Within DFT (PBEsol), CuZn4Si [P4/mmm] (remark: without LO-TO splitting) is found to have an ω_max(Γ) of 281 1/cm.

Within r2SCAN meta-GGA, CdMg2N2 [C2/m] (lattice parameters set to Mg2ZnN2 values) (remark: without LO-TO splitting) is found to have an ω_max(Γ) of 751 1/cm.

Within DFT (PBEsol), Pd4NiCoFe2P4 [I-42m] ([100]–[001] shear strain: +6.75%) (remark: without LO-TO splitting) is found to have an ω_max(Γ) of 463 1/cm.

Within CHGNet 0.3.0 (machine-learned potential), titanium(IV) telluride [Fd-3m] (remark: without LO-TO splitting) is found to have an ω_max(Γ) of 183 1/cm.